When Ag2Ca2F7 [C2/m] is calculated with DFT (r2SCAN), the electronic density of states at the Fermi level N(E_F) is 0.26 per eV per atom.
When GeMgNiRh [F-43m] is calculated with DFT (r2SCAN), the electronic density of states at the Fermi level N(E_F) is 0.74 per eV per atom.
We ran DFT (r2SCAN) on AgBa8IrPt2 [P2/m] and found that its electronic density of states at the Fermi level N(E_F) is 0.34 per eV per atom.
We ran r2SCAN+rVV10 on CdI2-type Te2Zr and found that its electronic density of states at the Fermi level N(E_F) is 0.20 per eV per atom.
We ran DFT (r2SCAN) on As2Sc6SeTe3 [C2/m] and found that its electronic density of states at the Fermi level N(E_F) is 0.48 per eV per atom.
When LaScCu2Ge2 [P-3m1] is calculated with DFT (r2SCAN), the electronic density of states at the Fermi level N(E_F) is 0.31 per eV per atom.
We ran DFT (r2SCAN) on MnPdAs [Pnma] and found that its electronic density of states at the Fermi level N(E_F) is 0.25 per eV per atom.
We ran DFT (r2SCAN) on ZrIr2Si2 [P4/nmm] and found that its electronic density of states at the Fermi level N(E_F) is 0.55 per eV per atom.
When Cu2Si [Cmmm] is calculated with DFT (r2SCAN), the electronic density of states at the Fermi level N(E_F) is 0.26 per eV per atom.
When InSnZr6 [P-6m2] is calculated with DFT (r2SCAN), the electronic density of states at the Fermi level N(E_F) is 0.55 per eV per atom.
We ran DFT (r2SCAN) on Au4HfZr [P4/mmm] and found that its electronic density of states at the Fermi level N(E_F) is 0.39 per eV per atom.
When Cu2IrZr3 [Cmmm] is calculated with DFT (r2SCAN), the electronic density of states at the Fermi level N(E_F) is 0.83 per eV per atom.
We ran DFT (r2SCAN) on Mo2VW5 [I4/mmm] and found that its electronic density of states at the Fermi level N(E_F) is 0.43 per eV per atom.
When Ti2MoGa3 [Cmmm] is calculated with DFT (r2SCAN), the electronic density of states at the Fermi level N(E_F) is 0.32 per eV per atom.
We ran r2SCAN+rVV10 on FeNbTe4 [Pmn21] and found that its electronic density of states at the Fermi level N(E_F) is 0.31 per eV per atom.
When Cs2Li2Te4V [C222] is calculated with r2SCAN+rVV10, the electronic density of states at the Fermi level N(E_F) is 0.17 per eV per atom.
When Pd3SrZn2 [P6/mmm] is calculated with DFT (r2SCAN), the electronic density of states at the Fermi level N(E_F) is 0.27 per eV per atom.
When Co2FeGa [P4/mmm] is calculated with DFT (r2SCAN), the electronic density of states at the Fermi level N(E_F) is 0.25 per eV per atom.
We ran r2SCAN+rVV10 on Cs3Ce2ZrS6 [C2/m] and found that its electronic density of states at the Fermi level N(E_F) is 0.48 per eV per atom.
We ran DFT (r2SCAN) on GaPt2Sr2 [C2/c] and found that its electronic density of states at the Fermi level N(E_F) is 0.24 per eV per atom.
We ran DFT (r2SCAN) on AgAl2SrZn [Imm2] and found that its electronic density of states at the Fermi level N(E_F) is 0.45 per eV per atom.
When CaIr3Ga2 [P6/mmm] is calculated with DFT (r2SCAN), the electronic density of states at the Fermi level N(E_F) is 0.60 per eV per atom.
When Sr5Au2Bi5 [C2/m] is calculated with r2SCAN+rVV10, the electronic density of states at the Fermi level N(E_F) is 0.36 per eV per atom.
When AuHf2 [I4/mmm] is calculated with DFT (r2SCAN), the electronic density of states at the Fermi level N(E_F) is 0.28 per eV per atom.
We ran DFT (r2SCAN) on InSi2Sr6 [Immm] and found that its electronic density of states at the Fermi level N(E_F) is 0.65 per eV per atom.
We ran DFT (r2SCAN) on AgRu3Sc4 [R-3m] and found that its electronic density of states at the Fermi level N(E_F) is 0.41 per eV per atom.
We ran DFT (r2SCAN) on Ni5RhTi2 [Pbam] and found that its electronic density of states at the Fermi level N(E_F) is 0.52 per eV per atom.
We ran DFT (r2SCAN) on B4Ir4Mg [P42/n] and found that its electronic density of states at the Fermi level N(E_F) is 0.47 per eV per atom.
We ran DFT (r2SCAN) on CaCuSi3Y [Fmmm] and found that its electronic density of states at the Fermi level N(E_F) is 0.38 per eV per atom.
We ran DFT (r2SCAN) on FeGe2La2 [C2/m] and found that its electronic density of states at the Fermi level N(E_F) is 0.35 per eV per atom.
We ran DFT (r2SCAN) on Ga5Pd2Sr [Immm] and found that its electronic density of states at the Fermi level N(E_F) is 0.27 per eV per atom.
We ran DFT (r2SCAN) on BaMgPt2Si2 [P-3m1] and found that its electronic density of states at the Fermi level N(E_F) is 0.41 per eV per atom.